DFT results

crystal	symmetry	method	remark	magnetic moment [Bohr magnetons per atom]
iron zirconium chloride FeZrCl6	C2/c, #15	r²SCAN+U	the magnetic order is undecided	0.50